Calculated properties

WIr, (110) film, ~8 Å slab cut parallel to {100} of the cubic parent structure, with Co occupying the outermost Ir sites
functional: HSE06 hybrid DFT
remark: doubtful
work function φ: 4.11 eV